Calculated properties

Zr2CN (R-3m), dilute Po solute by r²SCAN → Zr-site substitutional solution enthalpy of Po 5.58 eV, Zr-site substitutional solution enthalpy of Po at solute saturation 5.66 eV, volume change per Po atom substituting for Zr 7.2 Å³